Simulation summary

| formula | space group | theory | result |
|---|---|---|---|
| Ba4Pt3 | I-43d | r²SCAN | ε_1 at 633 nm 1.5; optical dielectric constant (imaginary part, 633 nm) 4.9 |
| Zr4Hf2C3Sb3 | No. 15 | r²SCAN | ρλ along the worst axis 23.3 ×10⁻¹⁶ Ω m² |